{"compound": "zirconium nitride", "space_group": "No. 225", "system": "fluorine hopping between interstitial positions, exposed to F2 at 1 bar, extrapolated from infinite dilution, ignoring compound formation", "method": "r²SCAN + harmonic transition-state theory", "remark": "not checked against measurements; beyond the dilute limit, so only a formal value", "base-10 logarithm of the permeability in atoms per meter per second at 100 °C": -3.4}